compound  symmetry  system  functional  remark  result
H-passivated Si(100)-2×1 with each dimer atom bonded to one H  -  reaction Si-H* + SiH3Cl → Si-SiH2Cl* + H2, 1.18 nm² cell  optB88-vdW//r²SCAN+rVV10  r2SCAN+rVV10 missed its lab check on barriers  activation barrier (from the adsorbed state) 2.12 eV; transition-state energy (relative to the separated reactants) 1.78 eV
RhSi  P213, No. 198  atomic site-swapping disorder, long-range order parameter 0.75, where 1 is ordered and 0 random  PBEsol  the lattice partly rebuilt itself on relaxing; not fully relaxed  root-mean-square displacement of the atoms from their lattice sites 0.60 Å; largest principal strain against the perfect crystal at equal volume (in any cell, uncertain by up to 2 points) 2.5 %
next NH adsorbed on the (0001) face of ruthenium with an existing adlayer of 5.9 NH/nm²  -  1.02 nm² cell  r²SCAN+rVV10//rev-vdW-DF2  the same calculation in rev-vdW-DF2 missed its lab check on clean surfaces  formation energy (against NH3(g) and H2(g)) -0.27 eV; change in adsorption energy from the clean surface (positive if weaker) 0.59 eV
antipolar orthorhombic (Pbca) Hf0.5Zr0.5O2 with Sc on 3.12% of the cation sites and Ta on 3.12% of the cation sites  -  stress-free, one quasi-random Hf15Zr15ScTaO64 cell  HSE06 on r²SCAN+rVV10 geometries  not checked against measurements  highest filled level relative to the polar Pca21 phase's (aligned at the anions) -0.12 eV; lowest empty level relative to the polar Pca21 phase's (aligned at the anions) -0.11 eV
the reaction (CH3)2NNH2* → N(CH3)2* + NH2* on Rh(111) precovered with 6.0 N per nm²  -  1.01 nm² cell  harmonic transition-state theory on optB88-vdW//rev-vdW-DF2  the same calculation in rev-vdW-DF2 missed its lab check on clean surfaces' barriers; the layer has a lower arrangement that the search missed; the layer rearranges into a higher form than its reference, and a lower one may exist  log10 of the forward rate constant in s⁻¹ (200 °C) 8.0; log10 of the forward rate constant in s⁻¹ (300 °C) 9.1; log10 of the forward rate constant in s⁻¹ (400 °C) 9.9; log10 of the backward rate constant in s⁻¹ (300 °C, per site at unit coverages) 5.3
m-HfO2  -  substitutional calcium impurity at the hafnium site, charge -2, no free-carrier scattering, averaged over directions  r²SCAN + T-matrix and Boltzmann transport  this method missed its lab check on dopants that give free carriers; the defect's scattering is probably a little low; the host's anharmonic force constants fit less well than usual  lattice thermal conductivity at 300 K (1e17 defects/cm³) 13.0 W/(m K); lattice thermal conductivity at 300 K (1e18 defects/cm³) 13.0 W/(m K); lattice thermal conductivity at 300 K (1e19 defects/cm³) 12.8 W/(m K); lattice thermal conductivity at 300 K (1e20 defects/cm³) 11.5 W/(m K); lattice thermal conductivity at 300 K (1e21 defects/cm³) 7.11 W/(m K)
Mo(111): cyclo[CCHCHCHCH]* → cyclo[CCCHCHCH]* + H*  -  -  RPBE//rev-vdW-DF2  -  activation barrier from the adsorbed reactant 0.62 eV
Ga-Zn-O in the amorphous phase (Ga:Zn at. ratio 1:5)  -  Zn atom (bonded to 3 O at 1.82 to 1.93 Å), defect-free, quenched sample 2  r2SCAN  such values missed their lab check; a learned potential made the glass  quadrupole coupling C_Q of ⁶⁷Zn 53.8 MHz; field-gradient asymmetry η 0.54
bare NiSi(010), in the setting Pnma, whose b is the shortest axis  -  surface Ni atom (bonded to 5 Si, and to Ta of the adsorbate; 0.2 Å below the adsorbate-free surface's top heavy atom) beside reacted TaCl5 (split into Cl3Ta (on Ni and Si) and 2 × Cl (on Si)), coverage 0.89 per nm²  PBEsol ΔSCF on r²SCAN+rVV10 geometries  its lab check passed, but had no case like this; the thin slab distorts; the surface is metastable, as it has a lower form; its calibration, in a metal, may not carry over; other products may be lower  core-level Ni 2p3/2 binding energy (from the Fermi level, calibrated to one measured line) 853.52 eV
the gas-phase abstraction Ir(EtCp)(cod) + CH3 → Ir(cyclo[C(CHCH3)CHCHCHCH])(cod) + CH4  -  cod: 1,5-cyclooctadiene  transition-state theory with Eckart tunneling on r²SCAN-D4//ωB97X-D3(BJ)  not checked against measurements  log10 of the rate constant in cm³ molecule⁻¹ s⁻¹ (100 °C, high-pressure limit) -15.9; log10 of the rate constant in cm³ molecule⁻¹ s⁻¹ (200 °C, high-pressure limit) -15.5; log10 of the rate constant in cm³ molecule⁻¹ s⁻¹ (300 °C, high-pressure limit) -15.1; log10 of the rate constant in cm³ molecule⁻¹ s⁻¹ (400 °C, high-pressure limit) -14.8
dried amorphous SiO2 surface with strained, exposed Si and a free OH density of 1.4 nm⁻²  -  F atom (bonded to Si of the surface) of reacted SiF4 (split into F3Si (on O) and F (on Si)), coverage 0.69 per nm²  r²SCAN+rVV10  one small patch, and a learned potential made the glass; the surface is metastable, as it has a lower form; other products may be lower  bond length F-Si (to the surface) 1.57 Å; height above the adsorbate-free surface's top heavy atom -0.1 Å
In(acac)3 adsorbed on amorphous InGaZnO4 with 6.9 OH per nm²  -  coverage 0.43 per nm², intact  r²SCAN+rVV10  partly dissociated, with a bond stretched by over 18%; one small patch, and a learned potential made the glass; the surface is metastable, as it has a lower form; a bond of the surface opens  shortest bond from adsorbate In to surface O 2.08 Å; shortest bond from adsorbate O to surface Ga 1.90 Å; shortest hydrogen bond (O-H···O, from the surface's H to the acceptor) 1.69 Å; largest change in In-O bond length on adsorption 0.595 Å; largest change in C-O bond length on adsorption 0.036 Å; largest change in C-C bond length on adsorption -0.020 Å